Relaxed structures from a DFT study of these cases:
- tetrakis(dimethylamido)hafnium adsorbed on a full inhibitor layer of 1-hexene (bound by BuCHCH2 → C6H11* + ½ H2; 3.4 per nm²) on bare W(110)
- the reaction Hf(NMe2)4 → C8H23HfN4* + H* (by C-H scission; Hf(NMe2)4 = tetrakis(dimethylamido)hafnium) at a full inhibitor layer of 1-hexene (bound by BuCHCH2 → C6H11* + ½ H2; 3.4 per nm²) on bare W(110)
- the reaction Hf(NMe2)4 → Hf(NMe2)3* + NMe2* (Hf(NMe2)4 = tetrakis(dimethylamido)hafnium) at a full inhibitor layer of 1-hexene (bound by BuCHCH2 → C6H11* + ½ H2; 3.4 per nm²) on bare W(110)
- tetrakis(dimethylamido)hafnium adsorbed on a full inhibitor layer of 1-hexene (bound by BuCHCH2 → C6H11* + ½ H2; 3.4 per nm²), less one molecule per cell, on bare W(110)
- the reaction Hf(NMe2)4 → C8H23HfN4* + H* (by C-H scission; Hf(NMe2)4 = tetrakis(dimethylamido)hafnium) at a full inhibitor layer of 1-hexene (bound by BuCHCH2 → C6H11* + ½ H2; 3.4 per nm²), less one molecule per cell, on bare W(110)
- the reaction Hf(NMe2)4 → Hf(NMe2)3* + NMe2* (Hf(NMe2)4 = tetrakis(dimethylamido)hafnium) at a full inhibitor layer of 1-hexene (bound by BuCHCH2 → C6H11* + ½ H2; 3.4 per nm²), less one molecule per cell, on bare W(110)

They can include metastable forms and reference structures, such as a clean host or a free molecule. Learned potentials proposed many of the starting structures, and made any amorphous part.

A slab (C38H79HfN4W84), relaxed in r2SCAN+rVV10 with the first 42 atoms held:
206
Lattice="12.9382 0 0 -5.9863 11.47 0 0 0 30" pbc="T T F"
W 3.862 0.273 6
W 11.586 0.819 6
W 6.373 1.365 6
W 1.159 1.912 6
W 8.883 2.458 6
W 3.669 3.004 6
W -1.545 3.55 6
W 6.179 4.096 6
W 0.965 4.643 6
W 8.69 5.189 6
W 3.476 5.735 6
W -1.738 6.281 6
W 5.986 6.827 6
W 0.772 7.374 6
W 8.497 7.92 6
W 3.283 8.466 6
W -1.931 9.012 6
W 5.793 9.558 6
W 0.579 10.104 6
W -4.635 10.651 6
W 3.09 11.197 6
W 0 0 8.235
W 7.724 0.546 8.235
W 2.51 1.092 8.235
W 10.235 1.639 8.235
W 5.021 2.185 8.235
W -0.193 2.731 8.235
W 7.531 3.277 8.235
W 2.317 3.823 8.235
W 10.042 4.37 8.235
W 4.828 4.916 8.235
W -0.386 5.462 8.235
W 7.338 6.008 8.235
W 2.124 6.554 8.235
W -3.09 7.101 8.235
W 4.635 7.647 8.235
W -0.579 8.193 8.235
W 7.145 8.739 8.235
W 1.931 9.285 8.235
W -3.283 9.832 8.235
W 4.441 10.378 8.235
W -0.772 10.924 8.235
W 3.877 0.282 10.487
W 11.588 0.804 10.477
W 6.377 1.373 10.467
W 1.163 1.916 10.473
W 8.88 2.463 10.479
W 3.663 2.998 10.465
W -1.536 3.558 10.477
W 6.175 4.081 10.47
W 0.971 4.662 10.463
W 8.687 5.18 10.486
W 3.471 5.729 10.451
W -1.741 6.273 10.47
W 5.987 6.841 10.484
W 0.752 7.362 10.481
W 8.496 7.909 10.463
W 3.285 8.456 10.498
W -1.932 9.008 10.466
W 5.793 9.562 10.464
W 0.573 10.105 10.481
W -4.643 10.648 10.483
W 3.09 11.205 10.466
W 7.761 0.563 12.629
W 10.319 1.664 12.613
W -0.153 2.758 12.615
W 2.334 3.793 12.627
W 4.811 4.927 12.587
W 7.268 5.979 12.637
W -3.127 7.1 12.628
W 1.923 9.307 12.611
W -3.269 9.819 12.603
W 0.013 0.025 12.684
W 2.514 1.021 12.669
W 5.052 2.21 12.728
W 7.573 3.283 12.748
W 10.008 4.375 12.698
W -0.411 5.423 12.745
W 4.629 7.617 12.67
W -0.533 8.183 12.668
W 7.149 8.748 12.726
W 4.424 10.367 12.732
W -0.795 10.887 12.671
W 2.115 6.586 12.758
C 3.974 3.642 14.327
C -4.034 8.497 14.325
C 2.695 10.667 14.358
C 10.936 0.301 14.511
C 0.436 6.694 14.52
H 8.116 0.174 14.603
C 4.12 1.168 14.564
H 10.394 1.31 14.584
H 2.853 3.649 14.61
H 7.265 6.447 14.64
C 6.681 7.423 14.556
H -3.509 7.508 14.605
H 0.271 0.323 14.715
H 2.975 1.139 14.668
C 8.604 3.934 14.714
H 9.735 4.11 14.704
H 4.422 4.575 14.746
H -0.145 7.651 14.73
H -3.426 9.338 14.745
H -1.105 10.536 14.732
H 4.507 7.028 14.831
H 2.102 9.853 14.833
C 4.674 2.47 14.865
C -0.3 5.458 14.942
C 1.881 6.824 14.899
C 7.538 8.553 14.853
C 4.077 10.663 14.869
H 8.214 4.856 15.148
H -0.63 2.577 15.243
C 4.727 0.014 15.334
C 12.234 0.432 15.295
H 0.424 4.724 15.306
H 2.145 7.787 15.331
C 5.428 7.31 15.404
H 8.889 1.9 15.511
H 2.228 6.011 15.543
H 5.458 2.598 15.606
H -2.146 6.353 15.587
H 7.287 9.257 15.64
H 5.719 0.307 15.693
C 8.383 2.843 15.689
H 4.347 9.994 15.679
H 5.229 8.282 15.863
C -0.585 1.778 16.003
H 5.756 5.279 16.033
C -1.406 5.632 15.958
H 6.308 11.084 16.023
H -1.946 4.683 16.074
H 1.569 1.84 16.204
H -3.155 10.879 16.157
H -1.627 8.926 16.443
C 5.603 6.257 16.504
C -2.126 11.03 16.508
H 11.464 1.916 16.629
C 0.679 1.918 16.834
C 7.598 2.915 16.776
H 7.731 6.573 16.87
H 7.091 3.851 17.005
H 4.686 6.193 17.098
H 3.817 0.38 17.235
C -1.594 9.761 17.151
H 7.793 0.865 17.32
H 0.712 2.889 17.335
C -0.926 6.066 17.343
H -0.353 6.997 17.257
C 6.783 6.578 17.414
H 1.479 8.415 17.413
H 3.239 8.435 17.509
H -0.554 9.89 17.458
H 2.348 9.966 17.502
H 0.738 1.14 17.601
C 7.39 1.795 17.744
H -0.23 5.314 17.732
H 2.944 4.879 17.823
H 6.316 1.631 17.906
H -2.779 7.015 17.946
H 6.653 7.561 17.868
C 2.328 8.932 17.883
H -2.172 9.475 18.032
H 6.625 9.781 18.13
H 6.867 5.85 18.223
H 9.919 2.835 18.323
C -2.086 6.253 18.313
H 4.928 10.272 18.31
H -2.654 5.325 18.425
H 1.875 6.119 18.502
H 9.944 1.101 18.646
C 2.612 5.357 18.762
H 5.119 4.459 18.893
C 5.832 10.005 18.866
C 9.575 2.063 19.015
C 8.056 2.053 19.105
H 2.1 4.578 19.349
H -1.745 6.56 19.304
N 2.268 8.88 19.329
H 6.158 10.9 19.419
H 7.698 3.011 19.499
N 3.72 5.937 19.492
H 0.166 8.881 19.532
H 0.911 10.486 19.53
N 5.584 8.887 19.746
H 7.732 1.285 19.815
C 4.72 4.939 19.802
H 7.591 8.184 19.803
C 1.051 9.445 19.861
H 10.036 2.247 19.987
Hf 3.832 7.886 20.123
H 5.566 5.38 20.339
H 4.309 4.137 20.435
C 6.778 8.504 20.473
H 1.078 9.434 20.951
H 7.164 9.335 21.083
H 6.568 7.673 21.156
N 3.615 7.825 22.14
H 2.577 6.004 22.205
H 4.667 9.619 22.444
C 2.962 6.768 22.884
C 4.155 8.843 23.02
H 2.119 7.151 23.477
H 3.655 6.278 23.586
H 3.365 9.33 23.61
H 4.878 8.42 23.733

A slab (C38H79HfN4W84), relaxed in r2SCAN+rVV10 with the first 42 atoms held:
206
Lattice="12.9382 0 0 -5.9863 11.47 0 0 0 30" pbc="T T F"
W 3.862 0.273 6
W 11.586 0.819 6
W 6.373 1.365 6
W 1.159 1.912 6
W 8.883 2.458 6
W 3.669 3.004 6
W -1.545 3.55 6
W 6.179 4.096 6
W 0.965 4.643 6
W 8.69 5.189 6
W 3.476 5.735 6
W -1.738 6.281 6
W 5.986 6.827 6
W 0.772 7.374 6
W 8.497 7.92 6
W 3.283 8.466 6
W -1.931 9.012 6
W 5.793 9.558 6
W 0.579 10.104 6
W -4.635 10.651 6
W 3.09 11.197 6
W 0 0 8.235
W 7.724 0.546 8.235
W 2.51 1.092 8.235
W 10.235 1.639 8.235
W 5.021 2.185 8.235
W -0.193 2.731 8.235
W 7.531 3.277 8.235
W 2.317 3.823 8.235
W 10.042 4.37 8.235
W 4.828 4.916 8.235
W -0.386 5.462 8.235
W 7.338 6.008 8.235
W 2.124 6.554 8.235
W -3.09 7.101 8.235
W 4.635 7.647 8.235
W -0.579 8.193 8.235
W 7.145 8.739 8.235
W 1.931 9.285 8.235
W -3.283 9.832 8.235
W 4.441 10.378 8.235
W -0.772 10.924 8.235
W 3.877 0.282 10.486
W 11.588 0.805 10.478
W 6.378 1.373 10.467
W 1.163 1.916 10.473
W 8.88 2.462 10.48
W 3.663 2.998 10.465
W -1.536 3.558 10.476
W 6.175 4.08 10.47
W 0.971 4.662 10.463
W 8.686 5.18 10.486
W 3.47 5.729 10.451
W -1.742 6.272 10.469
W 5.987 6.841 10.484
W 0.752 7.362 10.481
W 8.496 7.909 10.462
W 3.286 8.455 10.499
W -1.932 9.008 10.466
W 5.794 9.563 10.463
W 0.573 10.105 10.482
W -4.643 10.648 10.482
W 3.091 11.205 10.465
W 7.762 0.563 12.629
W 10.32 1.665 12.614
W -0.154 2.759 12.613
W 2.334 3.791 12.625
W 4.812 4.927 12.587
W 7.267 5.979 12.637
W -3.128 7.1 12.627
W 1.922 9.305 12.611
W -3.269 9.818 12.601
W 0.012 0.028 12.685
W 2.514 1.021 12.669
W 5.053 2.209 12.728
W 7.574 3.282 12.748
W 10.008 4.375 12.699
W -0.411 5.422 12.745
W 4.63 7.616 12.67
W -0.533 8.182 12.667
W 7.149 8.75 12.724
W 4.423 10.366 12.731
W -0.795 10.886 12.67
W 2.116 6.586 12.759
C 3.974 3.64 14.326
C -4.031 8.497 14.321
C 2.694 10.666 14.354
C 10.935 0.295 14.511
C 0.437 6.689 14.52
H 8.115 0.174 14.602
C 4.12 1.166 14.563
H 10.394 1.305 14.586
H 2.853 3.647 14.609
H 7.265 6.45 14.637
C 6.682 7.426 14.555
H -3.507 7.507 14.602
H 0.27 0.347 14.705
H 2.975 1.138 14.668
C 8.602 3.935 14.716
H 9.731 4.12 14.706
H 4.422 4.573 14.746
H -0.144 7.646 14.732
H -3.422 9.337 14.742
H -1.109 10.533 14.733
H 4.51 7.032 14.843
H 2.099 9.85 14.825
C 4.674 2.468 14.864
C -0.301 5.454 14.941
C 1.882 6.818 14.901
C 7.542 8.554 14.851
C 4.074 10.659 14.868
H 8.205 4.853 15.149
C 4.725 0.012 15.334
C 12.233 0.421 15.293
H -0.686 2.567 15.305
H 0.422 4.717 15.304
H 2.146 7.78 15.335
C 5.434 7.311 15.41
H 8.916 1.907 15.518
H 2.228 6.003 15.543
H 5.457 2.595 15.605
H -2.139 6.36 15.593
H 7.293 9.257 15.639
H 5.718 0.304 15.692
C 8.39 2.841 15.69
H 4.342 9.987 15.676
H 5.237 8.282 15.874
C -0.6 1.748 16.038
H 5.764 5.279 16.029
C -1.403 5.632 15.96
H 6.322 11.055 15.997
H -1.949 4.687 16.077
H 1.554 1.886 16.174
H -3.156 10.875 16.155
C 5.618 6.255 16.506
H -1.614 8.933 16.463
C -2.13 11.033 16.509
H 11.464 1.842 16.694
C 0.684 1.894 16.836
C 7.596 2.901 16.77
H 7.749 6.575 16.85
H 7.069 3.828 16.993
H 4.706 6.19 17.108
H 3.806 0.39 17.228
C -1.594 9.773 17.165
H 7.839 0.86 17.33
C -0.916 6.06 17.345
H -0.338 6.989 17.26
H 0.698 2.836 17.39
C 6.808 6.569 17.406
H 1.455 8.405 17.429
H 3.216 8.423 17.494
H -0.557 9.913 17.479
H 2.329 9.956 17.458
H 0.8 1.078 17.556
C 7.395 1.779 17.737
H -0.222 5.303 17.728
H 6.321 1.581 17.866
H 2.963 4.896 17.868
H 6.679 7.546 17.875
C 2.314 8.934 17.869
H -2.76 7.018 17.961
H -2.176 9.49 18.044
H 6.617 9.797 18.025
H 6.905 5.832 18.204
H 4.915 10.269 18.199
C -2.07 6.25 18.32
H 9.889 2.843 18.369
H -2.645 5.325 18.428
H 1.885 6.131 18.543
H 9.924 1.123 18.762
C 2.634 5.381 18.804
C 5.825 10.033 18.758
H 5.15 4.507 18.932
C 8.009 2.067 19.116
C 9.53 2.094 19.078
H -1.724 6.548 19.313
N 2.28 8.923 19.317
H 6.142 10.952 19.278
H 2.138 4.603 19.406
H 7.625 3.027 19.48
N 3.742 5.982 19.517
H 0.929 10.537 19.501
H 0.182 8.934 19.561
N 5.602 8.942 19.677
H 7.671 1.307 19.828
C 4.754 4.999 19.836
H 7.624 8.287 19.75
C 1.075 9.506 19.857
H 9.954 2.324 20.058
Hf 3.857 7.943 20.103
H 5.601 5.459 20.358
C 6.806 8.614 20.412
H 4.356 4.205 20.487
H 1.122 9.524 20.946
H 7.177 9.477 20.987
H 6.619 7.805 21.127
N 3.688 7.916 22.124
H 2.862 6.001 22.329
H 4.539 9.833 22.284
C 3.188 6.837 22.949
C 4.147 9.036 22.923
H 3.333 9.461 23.528
H 3.959 6.467 23.643
H 2.333 7.161 23.561
H 4.948 8.739 23.617

A slab (C38H79HfN4W84), relaxed in r2SCAN+rVV10 with the first 42 atoms held:
206
Lattice="12.9382 0 0 -5.9863 11.47 0 0 0 30" pbc="T T F"
W 3.862 0.273 6
W 11.586 0.819 6
W 6.373 1.365 6
W 1.159 1.912 6
W 8.883 2.458 6
W 3.669 3.004 6
W -1.545 3.55 6
W 6.179 4.096 6
W 0.965 4.643 6
W 8.69 5.189 6
W 3.476 5.735 6
W -1.738 6.281 6
W 5.986 6.827 6
W 0.772 7.374 6
W 8.497 7.92 6
W 3.283 8.466 6
W -1.931 9.012 6
W 5.793 9.558 6
W 0.579 10.104 6
W -4.635 10.651 6
W 3.09 11.197 6
W 0 0 8.235
W 7.724 0.546 8.235
W 2.51 1.092 8.235
W 10.235 1.639 8.235
W 5.021 2.185 8.235
W -0.193 2.731 8.235
W 7.531 3.277 8.235
W 2.317 3.823 8.235
W 10.042 4.37 8.235
W 4.828 4.916 8.235
W -0.386 5.462 8.235
W 7.338 6.008 8.235
W 2.124 6.554 8.235
W -3.09 7.101 8.235
W 4.635 7.647 8.235
W -0.579 8.193 8.235
W 7.145 8.739 8.235
W 1.931 9.285 8.235
W -3.283 9.832 8.235
W 4.441 10.378 8.235
W -0.772 10.924 8.235
W 1.171 1.909 10.449
W -1.926 9.004 10.449
W 3.886 0.29 10.475
W 11.588 0.798 10.477
W 6.388 1.392 10.474
W 8.887 2.457 10.474
W 3.663 3.008 10.474
W -1.547 3.559 10.48
W 6.174 4.09 10.474
W 0.965 4.657 10.496
W 8.675 5.17 10.488
W 3.461 5.736 10.464
W -1.738 6.266 10.459
W 5.99 6.844 10.471
W 0.753 7.354 10.503
W 8.501 7.908 10.465
W 3.281 8.461 10.505
W 5.793 9.561 10.461
W 0.579 10.119 10.474
W -4.648 10.647 10.481
W 3.09 11.207 10.474
W 7.753 0.575 12.638
W -0.162 2.696 12.59
W 2.353 3.825 12.633
W 4.819 4.933 12.594
W 7.28 5.982 12.639
W -3.088 7.114 12.601
W 4.642 7.629 12.63
W -0.547 8.193 12.636
W 1.887 9.303 12.634
W -3.258 9.833 12.57
W -0.8 10.893 12.629
W 0.024 0.006 12.673
W 2.509 1.028 12.655
W 10.303 1.68 12.651
W 5.036 2.204 12.736
W 10.052 4.34 12.667
W 7.157 8.724 12.746
W 4.44 10.407 12.728
W -0.416 5.477 12.829
W 7.545 3.285 12.856
W 2.104 6.585 12.857
H 3.025 8.003 13.668
C -3.915 8.513 14.286
C 4.064 3.647 14.36
C 2.591 10.678 14.352
C 0.237 3.822 14.45
H 8.028 0.182 14.638
C 10.839 0.248 14.597
C 3.997 1.17 14.553
H 2.842 1.287 14.626
H -0.314 2.81 14.57
H 10.537 3.887 14.61
C 6.863 7.379 14.645
H -3.32 7.58 14.57
H 10.317 1.266 14.662
H 2.977 3.718 14.655
C -1.985 4.966 14.708
H 7.452 6.4 14.669
H -3.325 9.383 14.667
H 4.573 4.533 14.805
H 2.007 9.841 14.804
H -1.359 10.522 14.808
H 0.076 0.573 14.913
C 4.666 2.406 14.864
H 0.254 8.412 14.882
C 7.69 8.529 14.872
C 3.959 10.621 14.867
H 1.18 3.737 14.99
C -0.563 4.917 14.96
H 4.88 6.667 15.033
C 7.596 3.537 15.083
H 8.361 4.315 15.143
C 2.142 6.419 15.195
H 6.667 4.025 15.39
H 1.639 5.48 15.432
H 3.203 6.241 15.398
C -1.551 11.454 15.401
C 12.085 0.273 15.46
C 5.653 7.259 15.539
H 5.439 2.427 15.619
H 7.453 9.249 15.646
H 4.203 9.884 15.622
H 9.198 5.872 15.656
H 5.231 8.254 15.712
H -0.184 5.495 15.794
H 6.276 10.732 15.833
H 5.376 0.233 15.903
H 8.866 1.939 15.902
C -2.686 5.68 15.865
C 0.428 8.093 15.946
H -3.591 11.008 15.902
H -2.217 6.656 16.033
C 7.959 2.517 16.087
N 1.726 7.496 16.103
H -0.419 7.451 16.22
H 11.674 2.224 16.287
C -2.635 11.116 16.43
H 0.359 9.006 16.549
C 11.932 1.222 16.648
H -2.252 8.989 16.634
H 6.509 5.666 16.713
H 1.092 1.652 16.92
H 10.075 3.811 16.92
C 5.969 6.604 16.887
H 3.232 0.519 17.082
H 3.358 3.375 17.088
C 10.363 4.843 17.146
H 11.072 0.885 17.24
C 7.322 2.308 17.248
H 1.736 4.093 17.179
C -2.355 9.878 17.263
H 5.023 6.321 17.355
C 0.243 1.291 17.508
H 6.445 2.916 17.47
H -1.528 4.812 17.467
H 7.754 7.717 17.452
H 3.17 9.94 17.472
C 2.643 3.881 17.758
C 6.756 7.495 17.837
H -1.431 9.984 17.831
H 0.54 11.14 17.846
H 0.511 0.305 17.9
H 8.685 0.864 17.98
H 8.426 5.276 17.992
Hf 2.335 6.92 17.994
H 6.233 8.442 17.996
H -3.164 9.691 17.973
C 7.77 1.362 18.313
N 3.184 5.088 18.338
C 9.479 5.36 18.268
H 4.749 9.929 18.28
H 4.923 1.501 18.444
H 0.109 1.968 18.353
C 3.67 9.75 18.425
H 2.362 3.155 18.538
H -3.25 6.409 18.495
C 6.727 0.313 18.712
H 5.11 4.275 18.676
H 6.881 7.016 18.81
N 3.382 8.416 18.893
H 0.299 8.815 18.935
N 0.65 6.75 19.127
H -1.168 7.842 19.118
H 3.321 10.505 19.143
C 5.427 0.924 19.222
H 8.034 1.933 19.216
C 4.294 4.782 19.215
H 9.627 4.783 19.184
C -0.119 7.937 19.436
H 1.163 11.135 19.487
H 4.732 0.158 19.571
H 0.745 4.714 19.622
H -0.89 5.402 19.658
H 4.713 5.69 19.653
C 0.169 5.606 19.871
H 3.987 4.115 20.035
H 5.623 1.602 20.058
C 3.766 8.239 20.28
H 4.857 8.288 20.419
H -0.121 8.15 20.517
H 3.428 7.268 20.658
H 3.317 9.011 20.922
H 0.25 5.768 20.958

A slab (C38H79HfN4W84), relaxed in r2SCAN+rVV10 with the first 42 atoms held:
206
Lattice="12.9382 0 0 -5.9863 11.47 0 0 0 30" pbc="T T F"
W 3.862 0.273 6
W 11.586 0.819 6
W 6.373 1.365 6
W 1.159 1.912 6
W 8.883 2.458 6
W 3.669 3.004 6
W -1.545 3.55 6
W 6.179 4.096 6
W 0.965 4.643 6
W 8.69 5.189 6
W 3.476 5.735 6
W -1.738 6.281 6
W 5.986 6.827 6
W 0.772 7.374 6
W 8.497 7.92 6
W 3.283 8.466 6
W -1.931 9.012 6
W 5.793 9.558 6
W 0.579 10.104 6
W -4.635 10.651 6
W 3.09 11.197 6
W 0 0 8.235
W 7.724 0.546 8.235
W 2.51 1.092 8.235
W 10.235 1.639 8.235
W 5.021 2.185 8.235
W -0.193 2.731 8.235
W 7.531 3.277 8.235
W 2.317 3.823 8.235
W 10.042 4.37 8.235
W 4.828 4.916 8.235
W -0.386 5.462 8.235
W 7.338 6.008 8.235
W 2.124 6.554 8.235
W -3.09 7.101 8.235
W 4.635 7.647 8.235
W -0.579 8.193 8.235
W 7.145 8.739 8.235
W 1.931 9.285 8.235
W -3.283 9.832 8.235
W 4.441 10.378 8.235
W -0.772 10.924 8.235
W -1.929 9.005 10.449
W 3.882 0.289 10.476
W 11.588 0.797 10.477
W 6.387 1.391 10.475
W 1.171 1.91 10.451
W 8.885 2.457 10.476
W 3.661 3.01 10.473
W -1.55 3.558 10.481
W 6.175 4.088 10.477
W 0.971 4.659 10.503
W 8.675 5.168 10.495
W 3.46 5.728 10.464
W -1.743 6.267 10.451
W 5.989 6.841 10.477
W 0.752 7.351 10.5
W 8.498 7.905 10.47
W 3.28 8.461 10.498
W 5.799 9.561 10.451
W 0.575 10.117 10.472
W -4.65 10.643 10.483
W 3.091 11.21 10.469
W 7.754 0.576 12.632
W 10.311 1.668 12.647
W -0.155 2.686 12.59
W 2.332 3.817 12.643
W 4.831 4.906 12.611
W -3.089 7.113 12.601
W 4.626 7.648 12.591
W -0.554 8.201 12.628
W 1.882 9.29 12.602
W -3.269 9.833 12.575
W -0.814 10.896 12.642
W 2.506 1.022 12.652
W 5.033 2.205 12.731
W 10.067 4.331 12.675
W 7.297 5.97 12.661
W 4.427 10.367 12.728
W -5.969 11.465 12.677
W -0.422 5.483 12.802
W 7.151 8.699 12.758
W 7.553 3.282 12.868
W 2.083 6.648 12.883
H 3.876 6.279 13.624
C -3.911 8.511 14.287
C 2.617 10.666 14.318
C 4.094 3.621 14.394
C 0.355 3.855 14.399
C 4.033 1.129 14.536
H 8.036 0.159 14.612
C 10.884 0.217 14.569
H 2.879 1.236 14.62
H 10.398 1.254 14.641
H -0.161 2.823 14.566
H 10.652 3.871 14.624
H -3.306 7.582 14.569
H 3.02 3.706 14.698
C -1.888 4.949 14.71
H 7.515 6.374 14.705
C 6.896 7.333 14.708
H -3.335 9.393 14.67
H 2.02 9.822 14.737
H 4.627 4.487 14.845
H -1.401 10.464 14.836
C 4.7 2.367 14.855
H 1.305 3.817 14.933
C -0.46 4.937 14.924
C 7.698 8.508 14.879
C 3.975 10.609 14.859
H 0.12 0.498 14.977
H -0.337 7.856 15.037
C 7.648 3.493 15.136
H 8.433 4.244 15.243
C 2.277 6.935 15.182
H 2.984 7.781 15.225
H 5.004 6.499 15.335
C -1.511 11.424 15.401
C 12.105 0.198 15.475
H 6.727 3.966 15.495
H 2.873 6.052 15.477
H 5.494 2.371 15.585
H 9.296 5.859 15.644
H 7.461 9.241 15.639
H 4.207 9.893 15.639
H 8.944 1.848 15.732
H -0.035 5.573 15.694
C 5.748 7.213 15.687
H 5.241 8.183 15.742
H 5.454 0.181 15.836
H 6.255 10.637 15.805
C -2.59 5.667 15.861
H 0.596 9.101 15.9
C 8.005 2.339 15.981
H -2.117 6.638 16.034
C 0.231 8.067 15.989
H -3.535 11.099 16.04
N 1.255 7.103 16.206
H -0.873 2.137 16.448
C -2.548 11.202 16.509
C 11.91 1.084 16.71
H 2.28 2.815 16.678
H -0.49 8.036 16.809
H 10.155 3.791 16.905
H -2.357 9.074 16.862
H 10.862 1.004 17.021
C 7.322 1.825 17.017
H 6.604 5.777 17.043
H 3.399 0.656 17.1
C -2.495 4.822 17.139
C 6.168 6.782 17.098
H 0.893 3.713 17.32
H 8.102 7.763 17.347
H 2.936 9.157 17.293
H 8.625 0.174 17.36
H 6.406 2.313 17.352
H 4.638 3.644 17.387
C -2.291 10.014 17.417
H -1.452 4.793 17.473
H 0.925 0.686 17.572
C 1.91 3.368 17.559
H 5.246 6.689 17.681
H 0.949 11.306 17.693
C 7.715 0.607 17.792
C 7.123 7.72 17.825
C -0.127 0.674 17.864
N 2.768 4.469 17.932
H 6.726 8.739 17.858
H -1.299 10.066 17.874
H 8.5 5.291 17.954
Hf 1.865 6.299 17.992
H 4.551 9.092 18.025
C 9.55 5.35 18.249
C 3.474 8.977 18.227
H -3.031 9.972 18.221
H 6.585 11.129 18.194
C 4.097 4.015 18.27
H 1.82 2.639 18.377
H -3.161 6.394 18.478
H -0.246 1.34 18.72
H 4.688 4.822 18.705
N 3.154 7.67 18.744
H 9.316 2.509 18.904
H 7.276 7.391 18.856
H 3.194 9.772 18.934
H 4.062 3.189 18.998
H 9.665 4.774 19.168
H 0.169 8.29 19.215
C 7.93 0.893 19.284
H 10.093 0.981 19.318
N 0.331 6.193 19.326
C 9.239 1.626 19.543
H -1.353 7.464 19.579
H 7.087 1.489 19.652
H 0.338 4.145 19.771
C -0.267 7.442 19.756
H 1.926 11.425 19.849
H -1.231 4.932 19.999
C 3.75 7.42 20.04
H 4.85 7.429 19.991
C -0.145 5.068 20.098
H 3.448 6.439 20.423
H 9.33 1.948 20.583
H -0.105 7.623 20.83
H 3.446 8.173 20.783
H 0.068 5.195 21.171

A slab (C30H55W84), relaxed in r2SCAN+rVV10 with the first 42 atoms held:
169
Lattice="12.9382 0 0 -5.9863 11.47 0 0 0 30" pbc="T T F"
W 3.862 0.273 6
W 11.586 0.819 6
W 6.373 1.365 6
W 1.159 1.912 6
W 8.883 2.458 6
W 3.669 3.004 6
W -1.545 3.55 6
W 6.179 4.096 6
W 0.965 4.643 6
W 8.69 5.189 6
W 3.476 5.735 6
W -1.738 6.281 6
W 5.986 6.827 6
W 0.772 7.374 6
W 8.497 7.92 6
W 3.283 8.466 6
W -1.931 9.012 6
W 5.793 9.558 6
W 0.579 10.104 6
W -4.635 10.651 6
W 3.09 11.197 6
W 0 0 8.235
W 7.724 0.546 8.235
W 2.51 1.092 8.235
W 10.235 1.639 8.235
W 5.021 2.185 8.235
W -0.193 2.731 8.235
W 7.531 3.277 8.235
W 2.317 3.823 8.235
W 10.042 4.37 8.235
W 4.828 4.916 8.235
W -0.386 5.462 8.235
W 7.338 6.008 8.235
W 2.124 6.554 8.235
W -3.09 7.101 8.235
W 4.635 7.647 8.235
W -0.579 8.193 8.235
W 7.145 8.739 8.235
W 1.931 9.285 8.235
W -3.283 9.832 8.235
W 4.441 10.378 8.235
W -0.772 10.924 8.235
W -1.746 6.267 10.449
W 3.879 0.291 10.481
W 11.59 0.799 10.476
W 6.386 1.385 10.477
W 1.17 1.908 10.459
W 8.884 2.459 10.478
W 3.661 3.006 10.469
W -1.549 3.56 10.486
W 6.175 4.09 10.473
W 0.958 4.636 10.475
W 8.68 5.165 10.496
W 3.462 5.739 10.463
W 5.988 6.843 10.484
W 0.757 7.357 10.489
W 8.497 7.904 10.466
W 3.288 8.479 10.491
W -1.925 9.011 10.456
W 5.789 9.553 10.471
W 0.582 10.12 10.473
W -4.648 10.644 10.483
W 3.091 11.207 10.477
W 7.759 0.566 12.63
W 10.314 1.678 12.646
W -0.149 2.708 12.598
W 2.335 3.838 12.643
W 4.827 4.914 12.592
W 7.285 5.964 12.645
W 2.116 6.607 12.626
W -3.096 7.121 12.603
W -0.553 8.209 12.613
W 1.893 9.272 12.641
W -3.278 9.831 12.588
W 0.016 0.008 12.68
W 2.517 1.028 12.654
W 5.044 2.207 12.723
W 10.082 4.348 12.687
W 4.61 7.61 12.687
W 7.152 8.724 12.739
W 4.42 10.381 12.736
W -0.802 10.894 12.673
W -0.424 5.502 12.814
W 7.57 3.282 12.864
C -4.022 8.492 14.299
C 2.618 10.674 14.334
C 4.119 3.611 14.374
C 0.405 3.88 14.414
C 4.119 1.114 14.538
H 8.04 0.173 14.613
C 10.868 0.256 14.57
H 10.374 1.288 14.637
H -0.141 2.877 14.597
C 6.707 7.378 14.588
H -3.44 7.552 14.571
H 2.974 1.123 14.671
H 3.047 3.671 14.686
H 10.734 3.913 14.703
C -1.818 4.984 14.745
H 7.229 6.367 14.696
H 4.526 6.969 14.707
H -3.439 9.36 14.701
H -1.13 10.454 14.663
H 0.136 0.525 14.801
C 4.756 2.375 14.849
H 4.637 4.503 14.795
H 2.024 9.826 14.771
H 1.358 3.815 14.944
C -0.378 4.996 14.94
C 7.565 8.51 14.867
C 3.979 10.641 14.876
C 7.708 3.517 15.128
H 8.472 4.291 15.229
C 5.384 7.377 15.324
C -1.261 11.405 15.277
C 12.144 0.271 15.386
H 6.774 3.967 15.477
H 5.723 0.213 15.631
H 5.55 2.408 15.577
H 9.36 5.933 15.609
H 5.132 8.406 15.578
H 0.04 5.607 15.732
H 7.334 9.207 15.664
H 4.203 9.956 15.688
H 9.05 1.925 15.766
C -2.526 5.76 15.847
H 6.324 10.74 15.787
C 8.088 2.383 15.99
H -2.055 6.742 15.957
H -3.15 10.803 16.113
H -1.157 2.249 16.183
H -1.552 8.852 16.303
H 5.767 5.542 16.402
C 12.105 1.268 16.546
C -2.116 10.932 16.453
H 1.278 1.741 16.558
C 5.355 6.535 16.605
H 4.313 6.39 16.911
C 7.417 1.859 17.027
H 10.158 3.974 17.024
C -1.596 9.639 17.062
H 3.847 0.266 17.199
H 11.326 0.938 17.243
C -2.457 5.009 17.182
C 0.508 1.388 17.252
H 6.475 2.31 17.345
H 8.804 0.287 17.404
H 7.175 7.38 17.436
H -1.417 4.961 17.522
H -0.585 9.765 17.457
H 0.839 0.422 17.643
C 6.139 7.202 17.729
H 1.144 11.335 17.734
C 7.868 0.676 17.824
H -2.236 9.291 17.876
H 8.547 5.564 17.96
H 5.695 8.167 17.988
H 0.459 2.091 18.086
C 9.599 5.652 18.24
H -3.112 6.716 18.354
H 6.147 6.583 18.628
H 9.118 2.844 18.978
H 9.724 5.177 19.215
C 8.058 0.989 19.314
H 10.172 1.463 19.276
C 9.227 1.931 19.566
H 7.135 1.435 19.7
H 8.204 0.055 19.866
H 9.303 2.209 20.619
